Compound, Symmetry, Case, Method, Remark, Net spin moment of the cell [μB], Largest spin moment on one atom [μB]
Cu2ZnSnS4 (copper zinc tin sulphide), "I-42m, tetragonal", "Mn_Cu, 25% Mn doping", WC, "doubtful: the moment doesn't fit the electron count, so bands are partly filled on this k-mesh", 4.375, 4.157